Computed values

According to r2SCAN, BaAuZn [C2/m] has an absorption cross section per unit volume of a small sphere in water from 400 to 700 nm of 28 μm²/μm³ and an absorption cross section per unit volume of a small sphere in water from 700 to 1350 nm of 6.3 μm²/μm³.
At the r2SCAN level, TiPd6Hg [P4/mmm] shows an absorption cross section per unit volume of a small sphere in water from 400 to 700 nm of 10 μm²/μm³ and an absorption cross section per unit volume of a small sphere in water from 700 to 1350 nm of 3.5 μm²/μm³.
At the r2SCAN level, LaPtAs [I4_1md] shows an absorption cross section per unit volume of a small sphere in water from 400 to 700 nm of 13 μm²/μm³ and an absorption cross section per unit volume of a small sphere in water from 700 to 1350 nm of 5.1 μm²/μm³.
At the r2SCAN level, PdAgAu [C2/m] shows an absorption cross section per unit volume of a small sphere in water from 400 to 700 nm of 21 μm²/μm³ and an absorption cross section per unit volume of a small sphere in water from 700 to 1350 nm of 5.6 μm²/μm³.